DFT results

Task: estimate the BSE on r2SCAN result for LiBH₄ (space group F-43m, cubic).
Answer: X-ray linear dichroism (XLD) at the lithium K edge 0.000 Mb and energy of the first Li K-edge peak below the conduction band minimum (BSE) 2.6 eV

Q: What does HSE06 give for NaAgI2 (space group Pmn21)?
A: The calculated Eg (direct) is 3.29 eV.

Q: What does HSE06 give for AlSbO₄ (space group Cmmm, orthorhombic)?
A: The calculated Eg (direct) is 3.95 eV and the density ρ is 5.80 g/cm^3.

Q: What does HSE06 with spin-orbit coupling give for Na₄ZnTeO₆ (space group C2, monoclinic)?
A: The HSE06 spin splitting at the conduction band minimum is 0.000 meV, the energy gap Eg from the HSE06 hybrid functional with spin–orbit interaction is 4.09 eV, the VB-edge spin splitting Δv from HSE06 is 11 meV, the CBM Rashba splitting coefficient calculated with HSE06 is 0.00 eV Å, the offset of the smallest direct gap above the band gap from the HSE06 hybrid functional with spin-orbit interaction is 0.07 eV and the valley splitting Δv of the valence band edge at the HSE06 level is 11 meV.

Task: estimate the r2SCAN+rVV10 result for ThOCl₂ (space group P2₁/m, monoclinic).
Answer: lowest zone-centre optical mode frequency 87 cm⁻¹, highest optical phonon frequency for q → 0 including the nonanalytic term 597 cm⁻¹ and mean wavenumber of the polar vibrational modes 160 cm⁻¹

Q: What does r2SCAN give for AcInN₂ (space group P6₃/mmc, hexagonal)?
A: The cell volume per atom is 16.0 Å³/atom.

Q: What does a calculation of effective masses (r2SCAN on HSE06's structure, without spin-orbit coupling) give for BaTeO₃ (space group R3m, rhombohedral)?
A: The effective hole mass mh* along the direction of smallest mass is 0.31 m0, the hole effective mass in the heaviest direction is 0.33 m0, the VB1–VB2 splitting at the VBM is 2.44 eV, the minimum interband spacing to the next-higher band over near-edge electron states is 0.00 eV and the closest approach in energy of the top valence band to the next lower band around the VBM is 2.34 eV.

Task: estimate the r2SCAN+rVV10 result for Sc3CuC (space group R-3c).
Answer: density ρ 4.05 g/cm^3, decomposition energy ΔEd (compound minus competing phases) 47 meV atom⁻¹, cohesive energy 5.31 eV per atom and DOS(EF) 0.96 per eV per atom

Task: estimate the r2SCAN+rVV10 result for LiGaSiTe₄ (space group I-4, tetragonal).
Answer: density ρ 4.85 g/cm^3 and cohesive energy 3.18 eV per atom

Q: What does PBE give for CaPt4Cd4 (space group I4/mmm)?
A: The magnetic moment is 0.00 μB per atom.

Q: What does r2SCAN give for Zr₂Tc (space group I4/mmm, tetragonal) (remark: the magnetic order is undecided)?
A: The largest atomic magnetic moment is 0.24 μ_B, the spontaneous magnetization is 0.00 T, the magnitude of the spin polarisation P at the Fermi energy is 0.0 % and the FM stabilisation energy against the most favourable competing order is -3 meV per magnetic atom.

Q: What does r2SCAN give for Rb2ZnSnS4 (space group I-4)?
A: The elastic shear modulus is 11.9 GPa and the elastic modulus is 31.3 GPa.

Task: estimate the r2SCAN result for RuIrInSn₃ (space group R3m, rhombohedral).
Answer: density ρ 9.93 g/cm^3, cohesive energy 4.43 eV per atom and DOS(EF) 0.606 per eV per atom

Task: estimate the r2SCAN result for double perovskite Sr₂CaTeO₆.
Answer: relative coherence contribution to the lattice thermal conductivity at room temperature (BTE, r2SCAN) 11 %, lattice thermal conductivity anisotropy κ_max/κ_min at room temperature (r2SCAN) 1.2, smallest principal value of the lattice thermal conductivity tensor at room temperature calculated with the r²SCAN functional 2.54 W/(m·K), mean relative phonon linewidth at room temperature (r2SCAN) 2.5 %, highest principal lattice thermal conductivity (LTC) at room temperature from an r2SCAN phonon BTE calculation 2.99 W/(m·K) and phonon mean-free-path at a normalised accumulated thermal conductivity of 0.5 at room temperature (Peierls–Boltzmann equation, r²SCAN) 28.9 nm

Task: estimate the r2SCAN+rVV10 result for NaCdSb (space group P6₃mc, hexagonal).
Answer: formation energy per atom -0.43 eV per atom

Task: estimate the PBEsol, Reuss's bound at 300 K result for ZrP (space group Fm-3m, cubic).
Answer: bulk modulus in the Reuss approximation at room temperature calculated with the PBEsol functional 142 GPa